First-principles data

gallium oxide (No. 12), (111) face, β-gallia-type structure, axes b < c < a, β = 104°, 17.9 Å slab, relaxed in the 1×1 cell, cut between atomic planes 1.16 Å apart, with O outermost on both sides, on one of the slab's two faces, for the Ga atom 0.88 Å below the outermost atom by r²SCAN (remark: a lower structure may be missing) => outward displacement from the bulk site -0.34 Å, lateral displacement from the bulk site 0.98 Å, Bader charge 1.89 e, shortest Ga-O distance 1.782 Å
Ni2Al3 (P-3m1), I trapped at a vacancy of Ni by r2SCAN+rVV10 on rescaled r2SCAN geometries (remark: not checked against measurements; the lowest interstitial has a host atom off its site, which may take a high barrier to reach; in the undisturbed crystal it would dissolve less, bind to vacancies much more strongly and perhaps move faster) => log10 of the vacancies per host atom needed to trap half of the I (100 °C) -17.8, log10 of the vacancies per host atom needed to trap half of the I (400 °C) -9.9, log10 of the vacancies per host atom needed to trap half of the I (800 °C) -6.2
Ru2Al3 (No. 139), vacancy-mediated migration of antimony, begun from Sb on an Ru site and an Ru vacancy, lowest pair configuration with Sb relocated to an Al site by r²SCAN (remark: this method missed its lab check; an upper bound) => activation energy of diffusion at a fixed vacancy concentration 3.03 eV
OH-terminated α-cristobalite SiO2(101) bearing 4.9 single Si–OH groups per square nanometer, C atom (in C6H18N3Zr; bonded to 3 H and C; one of 2 alike) of the adsorbed product of the step O-Zr(NEtMe)3* + NH3 → O-Zr(NH2)(NEtMe)2* + HNEtMe (earlier: Zr(NEtMe)4 binds at O-H and loses NEtMe as HNEtMe), adsorbed at a surface density of 0.61 × 10¹⁴ per cm² by r2SCAN ΔSCF on r2SCAN+rVV10 geometries (remark: its lab check passed, but had no case like this; the product may have lower forms) => core-level C 1s binding energy (from the vacuum level of the adsorbate-free surface, calibrated to one measured line) 289.80 eV
HCOOH adsorbed on Ru(10-15) precovered with 1.8 (EtCp) per nm², 1.69 nm² cell by optB88-vdW//rev-vdW-DF2 (remark: the same calculation in rev-vdW-DF2 missed its lab check on clean surfaces; an adsorbed state may be short-lived; the clean surface's cell may differ in width) => change in adsorption energy from the clean surface (positive if weaker) -0.05 eV
layer of atomic F on stepped Ir(211), 9.6 at./nm² of F by r2SCAN+rVV10 on rescaled rev-vdW-DF2 geometries (remark: the same calculation in rev-vdW-DF2 missed its lab check on pure metals) => mean adsorption energy per F atom (F taken from gaseous HF minus ½ H2, negative if exothermic) -0.08 eV
added Rh atom in a-GeS2, ground-state site in each structural model, averaged over models by r2SCAN+rVV10 on r2SCAN geometries (remark: not checked against measurements; a learned potential made the glass; the guest binds to a flaw of the glass in some cells; an electronic state is unsure; charge or spin leaves the guest in some cells; inside a band) => transition level above valence band (+3/+2) -0.59 eV, transition level above valence band (+2/+1) -0.50 eV
N diffusion along the Σ5 (310)[001] symmetric tilt grain boundary in bcc Ta by r²SCAN (remark: this method missed its lab check) => energy of the substitutional N above the most stable state of N there 1.18 eV, energy of the interstitial N above the most stable state of N there 0.00 eV
w-aluminum nitride, aluminum vacancy next to gallium on the aluminum site, charge -2, spin 1/2, about Cs symmetry, nucleus: N with 3 Al at 1.79 to 1.80 Å, 3.49 Å from the atom with the most spin by DD-PBE0 on HSE06 geometries => quadrupole coupling eQVzz/h of ¹⁴N -0.43 MHz, net spin on the atom (in its Voronoi cell) 0.020 electrons
P-for-Si substitution at the CSL interface of tetragonal WSi2(110) and TiN(111) (N-terminated), most stable site, solute coverage 1 atom per 0.71 nm², 4:9 coincidence cell, 0.2° rotation, TiN strained 1.2% and 0.4% by r²SCAN (remark: an idealized interface, with no sites tried inside the TiN) => shortest P-W distance from the solute 2.41 Å, shortest P-Si distance from the solute 2.52 Å, Bader charge of the P solute -0.83 e, Voronoi volume of the P solute 15.1 Å³
reaction SiBr* → Br* + Si* on Si-terminated ZrSi2(021) (axes c < a < b) by r2SCAN+rVV10//rev-vdW-DF2 (remark: not checked against measurements) => reaction energy (each species adsorbed separately) -0.50 eV
wurtzite gallium nitride, scandium on the gallium site next to boron on the gallium site, charge +1, spin 1/2, about Cs symmetry, nucleus: B with 3 N at 1.49 to 1.53 Å, part of the defect, 2.82 Å from the atom with the most spin by HSE06 (remark: in a test radical the isotropic part was over 25% off the all-electron value) => principal ¹¹B hyperfine value (smallest in size) -0.89 MHz, principal ¹¹B hyperfine value (middle in size) -0.95 MHz, principal ¹¹B hyperfine value (largest in size) 1.04 MHz, core-polarization part of the isotropic ¹¹B hyperfine coupling 0.74 MHz
a-In–Ga–Zn–O with cation ratio In:Ga:Zn = 1:4:1, In atom (bonded to 5 O; 3.89 Å from the defect) at an O vacancy holding one H (charge +1; as H on metal; the missing O was bonded to 1 In and 2 Ga; nearest metals Ga at 2.0 Å, In at 2.1 Å, Ga at 2.2 Å, Ga at 3.1 Å and In at 3.6 Å) by HSE06 on r2SCAN geometries (remark: such values missed their lab check, which had only other elements; a learned potential made the glass) => quadrupole coupling C_Q of ¹¹⁵In -202 MHz
vacuum-separated Hf0.5Zr0.5O2 (100) slab containing 6 cation planes and constructed from the non-centrosymmetric orthorhombic structure (space group Pca2_1), polarization along c, alternating Hf/Zr cation planes, biaxially strained by +3%, bare surfaces by PBEsol on r2SCAN+rVV10 geometries (remark: not checked against measurements; it may have no barrier to the lower form; only metastable) => vacuum level at the polarization's positive face minus that at its negative face -0.43 eV
B1 zirconium nitride, copper on the zirconium site by r²SCAN (remark: not checked against measurements) => lowest principal value of the elastic dipole (positive if it expands the crystal) -2.8 eV, middle principal value of the elastic dipole (positive if it expands the crystal) -2.8 eV, highest principal value of the elastic dipole (positive if it expands the crystal) -1.3 eV
amorphous gallium zinc oxide with an atomic Ga:Zn ratio of 1:1, O atom (bonded to 2 Ga and 1 Zn at 1.83 to 1.98 Å) (the lower in coupling of 2 such), quenched, defect-free, sample ID 6 by HSE06 on r2SCAN geometries (remark: such values missed their lab check; a learned potential made the glass) => quadrupole coupling C_Q of ¹⁷O 5.05 MHz
SiO2/GaN(1-100) interface with a nearby nitrogen vacancy, 6.2 Å into the GaN from interface 1, total charge +2, reaction: H in the N vacancy → the vacancy + H on a nearby anion by HSE06 (remark: one path at one site in one model; not checked against measurements) => reaction energy (final less initial state) 1.17 eV
amorphous Ga-Zn oxide (Ga:Zn = 5:1), Ga atom (bonded to 4 O and 1 H; to 5 O without the defect; 1.79 Å from the defect) at an O vacancy holding two H (charge +2; as one H on metal and a hydroxyl; the missing O was bonded to 3 Ga; nearest metals Ga at 1.9 Å, Ga at 2.0 Å, Ga at 2.1 Å, Zn at 3.0 Å and Ga at 3.1 Å) by LAK on r2SCAN geometries (remark: such values missed their lab check; a learned potential made the glass; the sign means little, as η is near 1) => quadrupole coupling C_Q of ⁷¹Ga -32.7 MHz
HfSiO4 (I41/amd), P on Si's site next to Ti on Hf's site, charge -1, spin 1, about Cs symmetry, nucleus: P with 4 O at 1.51 to 1.56 Å, part of the defect, 3.17 Å from the atom with the most spin by HSE06 (remark: the isotropic part lacks core polarization) => principal ³¹P hyperfine value (smallest in size) 0.65 MHz, principal ³¹P hyperfine value (middle in size) 2.21 MHz, principal ³¹P hyperfine value (largest in size) 4.25 MHz
wurtzite Al0.67Sc0.33N(0001) film sandwiched between two Mo(110) electrodes under short-circuit boundary conditions, 8 cation planes thick, ordered alloy with zigzag chains of the rarer cation, bcc Mo strained to fit the film, abrupt single-domain model, with 1 N removed and 1 O added for each outermost cation at its top interface, polarized toward the top interface by HSE06 band edges on the r2SCAN+rVV10 line-up (remark: this method missed its lab check) => electron barrier (interface that the polarization points away from) 1.20 eV, electron barrier (interface that the polarization points toward) 1.23 eV, hole barrier (interface that the polarization points away from) 2.91 eV, hole barrier (interface that the polarization points toward) 2.88 eV
HfO2/SiO2 on Si(001), Si atom (bonded to 1 O at 1.69 Å and 3 Si at 2.34 to 2.54 Å; 1.3 Å from the defect's centre; 0.5 Å into the Si from the Si/SiO2 interface at the channel's lower face) at an O vacancy (charge 0; 0.2 Å into the Si from the Si/SiO2 interface at the channel's lower face) in a stack by HSE06 ΔSCF (remark: atoms' shifts narrowly missed their lab check; one small model of the interface; the frozen core made Si's shifts 12% too large in test molecules) => core-level Si 2p binding-energy shift (relative to the mean line inside the Si without the defect) 1.25 eV
silicon (No. 227), ordered alloy with Se substituting for 1 of 16 Si atoms, neutral Si15Se supercell, space group R3m, (111)[11-2] shear, all other stress components relaxed by r²SCAN (remark: the structure may change to another form before the highest stress; the cell distorts with no load, and only one orientation of that was followed; a metastable form, as the cell has a lower one with no load) => distance between the Si-Se neighbours that the load stretches most (at 33.2% shear strain) 2.615 Å, distance between the Si-Se neighbours that the load stretches most (at 36.8% shear strain) 2.838 Å, distance between the Si-Se neighbours that the load stretches most (at 37.6% shear strain) 2.908 Å, distance between the Si-Se neighbours that the load stretches most (at 38.5% shear strain) 2.954 Å, distance between the Si-Se neighbours that the load stretches most (at 39.4% shear strain) 2.989 Å, distance between the Si-Se neighbours that the load stretches most (at 40.2% shear strain) 3.027 Å
Ag on Ta's site in amorphous Ni50Ta50, mean over sites by PBEsol on r2SCAN geometries (remark: not checked against measurements; a learned potential made the glass; only 2 sites gave a value) => substitution energy (against bulk Ag and bulk Ta) 0.73 eV
bare Pt(111) surface, ordered monolayer of the phosphonic acid C8H19O3P (R-PO(OH)2 → RPO3H* + ½ H2, R = octyl), 5 molecules per square nanometre, with 1 in the computational cell by BEEF-vdW on rev-vdW-DF2 geometries (remark: this kind of calculation missed its lab check; such changes were mostly too negative; includes a rearrangement of the surface) => change in work function on coating -2.12 eV